Computed values

With ωB97M-V//ωB97X-D3(BJ), we obtain for the gas-phase dissociative electron attachment e⁻ + TiEtCl → TiEt⁻ + Cl (remark: not checked against measurements) a 0 K thermochemical threshold energy of 4.31 eV.
Calculations on the gas-phase dissociative ionization e⁻ + Ge(iPr)Cl3 → Ge(iPr)Cl2 + Cl⁺ + 2 e⁻ with B2GP-PLYP-D3(BJ)//ωB97X-D3(BJ) (remark: not checked against measurements) yield a 0 K thermochemical threshold energy of 16.89 eV.
With ωB97M-V//ωB97X-D3(BJ), we obtain for the H-loss channel forming In(NH$_2$)$_2$⁻ in DEA to gaseous InH(NH$_2$)$_2$ (remark: not checked against measurements) a 0 K thermochemical threshold energy of 1.27 eV.
With ωB97M-V//ωB97X-D3(BJ), we obtain for the gas-phase electron-impact dissociative ionization e + AlH$_2$(NH$_3$) → AlH(NH$_3$)⁺ + H + 2e (remark: not checked against measurements) a 0 K thermochemical threshold energy of 8.95 eV.
Calculations on the gas-phase ion-pair formation e⁻ + ZrCl2(NEt2) → ZrCl(NEt2)⁺ (rearranged) + Cl⁻ + e⁻ with r2SCAN-D4//ωB97X-D3(BJ) (remark: not checked against measurements) yield a 0 K thermochemical threshold energy of 7.58 eV.
Calculations on Cl⁻ production by DEA to gas-phase ScCl$_3$(C$_2$H$_4$) with ScCl$_2$(C$_2$H$_4$) as the neutral fragment with r2SCAN-D4//ωB97X-D3(BJ) (remark: not checked against measurements) yield a 0 K thermochemical threshold energy of 0.85 eV.
Calculations on the gas-phase dissociative ionization e⁻ + CI → C⁺ + I + 2 e⁻ with r2SCAN-D4//ωB97X-D3(BJ) (remark: not checked against measurements) yield a 0 K thermochemical threshold energy of 14.55 eV.
With ωB97M-V//ωB97X-D3(BJ), we obtain for the Cl-loss channel forming WBr⁻ in DEA to gaseous WClBr (remark: not checked against measurements; a ground state's spin is unsure) a 0 K thermochemical threshold energy of 2.81 eV.
Calculations on I⁻ production by DEA to gas-phase GaBrI with GaBr as the neutral fragment with PBE0-D3(BJ)//ωB97X-D3(BJ) (remark: not checked against measurements) yield a 0 K thermochemical threshold energy of -1.88 eV.
With B2GP-PLYP-D3(BJ)//ωB97X-D3(BJ), we obtain for the gas-phase dissociative electron attachment e⁻ + PtO2 → PtO + O⁻ (remark: not checked against measurements) a 0 K thermochemical threshold energy of 4.00 eV.
With r2SCAN-D4//ωB97X-D3(BJ), we obtain for the gas-phase ion-pair formation e⁻ + CoH(CO)4 → Co(CO)4⁺ + H⁻ + e⁻ (remark: not checked against measurements; the double hybrid and the other functionals disagree; a ground state's spin is unsure) a 0 K thermochemical threshold energy of 10.11 eV.
With CCSD(T)//ωB97X-D3(BJ), we obtain for the gas-phase dissociative ionization e⁻ + RhO(OH)2 → Rh(OH)2 + O⁺ + 2 e⁻ (remark: not checked against measurements; a large triples correction) a 0 K thermochemical threshold energy of 17.57 eV.
With B2GP-PLYP-D3(BJ)//ωB97X-D3(BJ), we obtain for Ni⁻ production from gas-phase NiI by electron attachment with I atom loss (remark: not checked against measurements; includes a large, rough spin-orbit shift) a 0 K thermochemical threshold energy of 1.92 eV.
With ωB97M-V//ωB97X-D3(BJ), we obtain for the gas-phase ion-pair formation e⁻ + AlMe(SiMe3) → AlMe⁺ + SiMe3⁻ + e⁻ (remark: not checked against measurements) a 0 K thermochemical threshold energy of 8.10 eV.
With ωB97M-V//ωB97X-D3(BJ), we obtain for the dipolar dissociation (DD) channel e⁻ + Ga(OH)$_3$ → [OH]⁻ + [Ga(OH)$_2$]⁺ + e⁻ (gas phase) (remark: not checked against measurements) a 0 K thermochemical threshold energy of 10.36 eV.
With CCSD(T)//ωB97X-D3(BJ), we obtain for the gas-phase dissociative electron attachment e⁻ + PO2F → PO2 + F⁻ (remark: not checked against measurements) a 0 K thermochemical threshold energy of 1.80 eV.